DFT results

formula & case & theory & remark & result \\
\hline
normal spinel magnesium aluminium oxide & Ni$_\text{i}$ defect & DFT-HSE06 & a lower state may be missing; a charge may not be stable; this method missed its lab check & lowest stable charge state -2 e \\
SnO$_2$ (amorphous) & reaction Sn-O + CH3OH → Sn-OCH3 + H-O of one molecule with one Sn-O bond, attack on the Sn of an SnO5 unit at one 1.93 Å bond chosen for a low saddle point, leaving O shared by 2 Sn with a bridging angle of 141° & r2SCAN+rVV10 & not checked against measurements; a learned potential made the glass; other bonds change too; the search is unsure in glasses with a metal & insertion energy of the intact molecule from the gas phase to a site beside the bond in the empty glass 0.72 eV \\
a single Cu adatom at a close-packed step of Pd(100) & - & transition-state theory on r2SCAN+rVV10 with PBEsol's prefactor & this method missed its lab check on barriers; the slab's magnetism may be an artefact; the prefactor is assumed, and may be tenfold off & exchange rate per path for step descent at 25 °C 1.0 s⁻¹; exchange rate per path for step descent at 100 °C 340 s⁻¹; exchange rate per path for step descent at 250 °C 260000 s⁻¹; exchange rate per path for step descent at 400 °C 1e+07 s⁻¹ \\
Au on 1L 1T-HfSe$_2$ (one adsorbed atom) & - & transition-state theory on rev-vdW-DF2 with r2SCAN+rVV10's prefactor & the same calculation in r2SCAN+rVV10 missed its lab check on barriers; only a scale, as the barrier is under 3 kT & Γ$_{hop}$ per path in the easiest direction at 400 °C 1.6e+11 s⁻¹ \\
amorphous Ta$_{54}$Al$_{36}$N$_{10}$ (a-Ta$_{54}$Al$_{36}$N$_{10}$) & melt-and-quench method & DFT-PBEsol & a learned potential made the glass & g(E$_F$) 0.53 states/(eV atom) \\
pristine RuAl(110) & surface Al atom (bonded to 6 Ru and 3 Al, and to Co of the adsorbate; level with the adsorbate-free surface's top heavy atom; one of 2 alike) beside intact adsorbed CoCp2, adsorption density 1.00 nm⁻² & r2SCAN on r2SCAN+rVV10 geometries & partly dissociated, with a bond stretched by over 18%; may be in another magnetic state; at best metastable, as a reacted form is lower & initial-state Al 2p3/2 CLS range over like atoms (max − min) 0.29 eV \\
amorphous InGaZnO$_4$ slab bearing 6.9 OH per square nanometer of surface & band of the bend of OH bonded to Ga and In (the 2nd highest in wavenumber of 4 such; one mode per cell) at the reacting site before the step O-SiH2(NEt2)* + H2O → O-SiH2(OH)* + HNEt2 (earlier: SiH2(NEt2)2 binds at O-H and loses NEt2 as HNEt2), in-plane cell area of 1.2 nm² & r2SCAN+rVV10 & such values missed their lab check in r2SCAN+rVV10; one small patch, and a learned potential made the glass & ν̃_harm 1033 cm^-1; harmonic frequency with H replaced by D 767 cm^-1 \\
the reaction Ta(N(CH3)2)4(NH3)* → Ta(N(CH3)2)4(NH2)* + H* on N-terminated ε-TaN(10-11) & - & harmonic transition-state theory on RPBE//rev-vdW-DF2 & - & log₁₀ of the forward rate constant k$_f$ (s⁻¹) at 200 °C 10.3; log₁₀ of the forward rate constant k$_f$ (s⁻¹) at 300 °C 10.8; log₁₀ of the forward rate constant k$_f$ (s⁻¹) at 400 °C 11.1; lg(k$_{rev}$/s⁻¹) at 300 °C, site-normalised, unit coverages -4.0 \\